crystal & system & functional & remark & net charge on W from ground-state IAO population analysis [e] \\
\hline
a-HfO2 on monolayer WSe2 & W atom (bonded to 5 Se at 2.47 to 2.54 Å; 3.0 Å from the defect's centre; 2.9 Å into the monolayer WSe2 from the other interface) at a Se vacancy with added 2 F (charge -2; 1.2 Å into the monolayer WSe2 from the interface) in a stack & HSE06 on HSE06+D3(BJ) geometries & one small model of the interface & 0.21 \\